HSE06 run on α-quartz silicon dioxide, vacancy–H complex (V(O)–Hᵢ), charge 0, spin 1/2, about C1 symmetry, nucleus: O with 2 Si at 1.61 Å, 2.94 Å from the atom with the most spin (remark: this charge is never the stable one) finished: net p spin on the atom (in its PAW sphere) = 0.031 electrons